Simulation summary

formula; symmetry; method; result
cubic O4SiV2; #227; Boltzmann equation in r2SCAN+U; "share of the lattice thermal conductivity that is tunnelling between modes at 300 K by the Boltzmann equation in r2SCAN+U 1.46 %; mean width of the phonons, as a share of their frequency, at 300 K by the Boltzmann equation in r2SCAN+U 0.64 %"
monoclinic Ca2FeO12Si4Zn; #5; Boltzmann equation in r2SCAN+U; "share of the lattice thermal conductivity that is tunnelling between modes at 300 K by the Boltzmann equation in r2SCAN+U 16.02 %; mean width of the phonons, as a share of their frequency, in r2SCAN+U at 300 K 2.2 %"